HSE predicts that orthorhombic Al4GaSb3Se3 (space group No. 25) (remark: doubtful: it includes the strain energy of another functional's geometry) has an energy of mixing from Al5Sb3Se3 and Ga5Sb3Se3 in the Pmm2 structure of -21.22 meV/atom.
MS0 predicts that orthorhombic AlGa4Sb3Se3 (space group No. 25) (remark: doubtful: it includes the strain energy of another functional's geometry) has an energy of mixing from Al5Sb3Se3 and Ga5Sb3Se3 in the Pmm2 structure of 29.91 meV/atom.